Within DFT-HSE06, tetragonal CdHg2ZnTe4 (#82) (under biaxial strain of +1.6% in the (001) plane, other dimensions fixed) is found to have a mean nearest-neighbour (NN) spacing of 2.765 Å, a shortest bond length from Cd to its first coordination sphere of 2.864 Å and a distance from cadmium to the furthest atom in its first coordination sphere of 2.864 Å.